Simulation summary

When the zirconium nitride ZrN (Fm-3m) ([111] tensile test at a constant confining pressure of 4 GPa, other stresses relaxed, stress and strain measured from the hydrostatically compressed state) is calculated with DFT-r2SCAN (remark: past the first instability in r2SCAN), the ΔH at tensile strain ε = 37.5% is 1444.1 meV/atom, the ΔH at tensile strain ε = 40% is 1609.4 meV/atom, the ΔH at tensile strain ε = 42.5% is 1776.5 meV/atom, the ΔH at tensile strain ε = 45% is 1943.3 meV/atom and the ΔH at tensile strain ε = 47.5% is 2107.0 meV/atom. We ran DFT-r2SCAN on an O atom (bonded to 4 In; 3.94 Å from the defect) at interstitial H (charge -1; as H on metal; nearest metals In at 1.7 Å, In at 2.0 Å, In at 3.0 Å, In at 3.3 Å and In at 3.4 Å) in amorphous In-Ga oxide (In:Ga = 3:1) (remark: not checked against measurements; a learned potential made the glass; usually not the lowest form at this charge; without the cell's charged background, about 0.2 eV higher per unit of positive charge; with the core hole its sign may differ) and found that its O 1s binding energy shift in the initial-state approximation, relative to the O mean in the pristine film is -0.49 eV and its initial-state O 1s core-level binding energy shift relative to the same atom in the defect-free structure is 0.05 eV. We ran HSE06 ΔSCF on r2SCAN geometries on the silver-aluminum pair (Ag$_{\mathrm{Zn}}$–Al$_{\mathrm{Zn}}$) in wurtzite ZnO (P6$_{3}$mc) (charge 0, atom: O with 1 Al at 1.74 Å, 2 Zn at 1.97 to 1.98 Å and 1 Ag at 2.37 Å, 1.7 Å from the defect) (remark: such values missed their lab check) and found that its O 1s XPS chemical shift relative to the defect-free host is 0.07 eV. We ran DD-PBE0 on H interstitial in 1:2:4 (Al:Sn:Zn) amorphous Al-Sn-Zn oxide (site average, E$_{F}$ at the conduction-band edge, referenced to ½H$_{2}$) (remark: a learned potential made the glass; not checked against measurements; some of its traps are shallow in r2SCAN, and may ionise in a larger cell) and found that its formation energy in charge state -1 is -0.44 eV. We ran DFT-r2SCAN on the phosphorus-vacancy pair (P$_{\mathrm{Si}}$–V$_{\mathrm{Si}}$) in zincblende SiGe (alloy with ordered site occupancy, spin-only moment 1 μ_B at charge state -2, 0 μ_B at charge state -3) (remark: the same atoms are lower as another defect; one charge would lose its carrier to a band; such values missed their lab check) and found that its ΔE$_{rel}$ at q = -2, initial geometry q = -3 is 0.08 eV, its electron–phonon coupling strength (Huang–Rhys factor) in charge state -2, from the geometry of charge state -3 is 6.7, its effective phonon energy ħΩ in charge state -2, along the -2/-3 configuration coordinate is 12 meV, its ΔE$_{rel}$ at q = -3, initial geometry q = -2 is 0.10 eV, its electron–phonon coupling strength (Huang–Rhys factor) in charge state -3, from the geometry of charge state -2 is 7.9 and its effective phonon energy ħΩ in charge state -3, along the -2/-3 configuration coordinate is 13 meV. We ran HSEsol on Hf on Al's site next to Mg on Al's site in wurtzite AlN (P63mc) (in its lowest form at each charge) (remark: not checked against measurements) and found that its relaxation volume ΔV$_{rel}$ of the 0 charge state is 11.7 Å³, its strain derivative of the formation energy in charge state 0 under tensile biaxial strain in the (001) plane is -333 meV/%, its strain derivative of the defect formation energy for uniaxial stress along [100] (tensile strain positive), charge state 0, minimum over defect orientations is -126 meV/% and its strain derivative of the defect formation energy for uniaxial stress along [100] (tensile strain positive), charge state 0, maximum over defect orientations is -113 meV/%. When C bound to the N vacancy in niobium nitride Nb$_{2}$N (P-31m) (most stable of the nonequivalent N vacancy sites) is calculated with RPBE on rescaled r2SCAN geometries (remark: not checked against measurements; the lowest interstitial has a host atom off its site, which may take a high barrier to reach; in the undisturbed crystal it would dissolve less, bind to vacancies more strongly and perhaps move faster), the base-10 logarithm of the number of vacancies per host atom needed to bind half of the carbon atoms at 100 °C is -25.9, the base-10 logarithm of the number of vacancies per host atom needed to bind half of the carbon atoms at 400 °C is -14.2 and the base-10 logarithm of the number of vacancies per host atom needed to bind half of the carbon atoms at 800 °C is -8.8. When the reaction Si-Si + HBr → Si-Br + H-Si of one molecule with one Si-Si bond in a-Si:H with C_H = 10 at.% (simulation cell: H$_{12}$Si$_{108}$) (at one reaction site screened for a low transition-state energy, with a 2.43 Å bond, first shell of attacked Si: 4 Si, of leaving Si: 4 Si at 94°, 104° and 126° from that bond) is calculated with transition-state theory on r2SCAN+rVV10 (remark: not checked against measurements; a learned potential made the glass; may be several orders of magnitude too high; no tunnelling or back reaction), the log10(k/s⁻¹) at 25 °C, with the molecule already next to the bond is 7.5. When Ga on As's site next to Si on As's site in zinc-blende GaAs (F-43m) (charge 0, spin 1/2, about C1 symmetry, nucleus: As with 4 Ga at 2.46 to 2.48 Å, 3.82 Å from the atom with the most spin) is calculated with DFT-HSE06 (remark: sensitive to the k-mesh; the isotropic part lacks core polarization; in a test radical the isotropic part was over 25% off the all-electron value), the isotropic part of the ⁷⁵As hyperfine interaction is 24.6 MHz and the axial component T of the As-75 hyperfine tensor (A∥ = a$_{iso}$ + 2T) is 14.7 MHz. When a C atom (in C3H8O2Ti; bonded to 3 H and C; one of 2 alike) of the adsorbed product of the step (O)2Ti(OiPr)2* + H2O → (O)2Ti(OH)(OiPr)* + iPrOH (earlier: Ti(OiPr)4 binds at O-H and loses OiPr as iPrOH, then the grafted group loses OiPr as iPrOH to another O-H) on hydroxylated anatase TiO2(001), with 4.7 terminal OH per nm² (coverage 0.78 per nm²) is calculated with HSE06 ΔSCF on r2SCAN+rVV10 geometries (remark: its lab check passed, but had no case like this; the real surface's full reconstruction is left out; the product may have lower forms), the binding energy E$_{b}$ of the carbon 1s level with respect to the vacuum level of the surface without adsorbates (calibrated to one measured line) is 289.84 eV. We ran DFT-HSE06 on interstitial F in a-InGaZnO$_{4}$ cooled at a rate of 3 K ps⁻¹ (remark: a learned potential made the glass; not checked against measurements; a lower hop is often missed; one hop doesn't show how mobile it is) and found that its standard deviation over sites of the lowest single-hop barrier for F migration, charge -1 is 0.40 eV. We ran r2SCAN + T-matrix on oxygen-site phosphorus (P$_{\mathrm{O}}$) in bixbyite In$_{2}$O$_{3}$ (Ia-3) (q = +1, P displaced from the lattice site after relaxation) (remark: not checked against measurements; the defect's scattering is probably a little low; a charged defect's resonance can depend on the cell's size) and found that its lowest frequency of resonant phonon scattering, identified from phase shifts, sharp or broad is 2.3 THz. When atomic phosphorus adsorbed as a layer on Al/Ru-terminated RuAl(110) (1.01 nm² surface supercell) is calculated with r2SCAN+rVV10//rev-vdW-DF2 (remark: not checked against measurements; the slab's lower magnetic state isn't used), the average formation energy per adsorbate at a coverage of 1.0 nm⁻², relative to gas-phase PH$_{3}$ and H$_{2}$ is -2.21 eV, the average formation energy per adsorbate at a coverage of 3.9 nm⁻², relative to gas-phase PH$_{3}$ and H$_{2}$ is -2.22 eV, the average formation energy per adsorbate at a coverage of 5.9 nm⁻², relative to gas-phase PH$_{3}$ and H$_{2}$ is -1.84 eV, the average formation energy per adsorbate at a coverage of 7.9 nm⁻², relative to gas-phase PH$_{3}$ and H$_{2}$ is -1.62 eV, the average formation energy per adsorbate at a coverage of 9.9 nm⁻², relative to gas-phase PH$_{3}$ and H$_{2}$ is -1.48 eV and the average formation energy per adsorbate at a coverage of 11.8 nm⁻², relative to gas-phase PH$_{3}$ and H$_{2}$ is -1.31 eV. We ran RPBE on In diffusion along the Σ7 (21-30)[0001] symmetric tilt grain boundary in hcp Ru (remark: the same calculation in r2SCAN missed its lab check) and found that its segregation energy referenced to the solute's lowest-energy site in bulk Ru (negative values favor segregation) is -1.74 eV. We ran HSE06 on r2SCAN geometries on a Ga atom (bonded to 5 O at 1.88 to 1.92 Å) in amorphous Ga2O3 (defect-free, quenched sample 5) (remark: such values missed their lab check; a learned potential made the glass) and found that its ⁷¹Ga quadrupolar coupling constant C_Q is 14.0 MHz. When an antiparallel bilayer in AbC AcB stacking made of CdI$_{2}$-type ZnBr$_{2}$ lying on ZrSe$_{2}$ (registry given bottom first, anions in caps, strained to a shared lattice constant a) is calculated with rev-vdW-DF2 (remark: not checked against measurements), the E$_{v}$ vs. top-surface vacuum level is -5.594 eV and the CBM energy referenced to the top-surface vacuum level is -5.210 eV.